Simulation summary

Crystal, Case, Method, Remark, Result
C2H5 on Si/Ti-terminated Ti5Si3(0001), -, rev-vdW-DF2, the program warned about an electronic state, "d_min(C–Ti), adsorbate C to surface Ti 2.33 Å; d_min(H–Ti), adsorbate H to surface Ti 2.01 Å; longest intra-adsorbate C-H bond length 1.14 Å; intra-adsorbate C–C bond length 1.54 Å"
CH2 adsorbed on bare TiN(100), "coverage 0.86 per nm², intact", vdW-DF2, -, d_min(C_ads-Ti_surf) 2.20 Å